Simulation summary

GaB3N4 (P-43m) | LDA (remark: doubtful: it includes the strain energy of another functional's geometry) | mixing enthalpy with respect to F-43m GaN and F-43m BN 330.4 meV atom⁻¹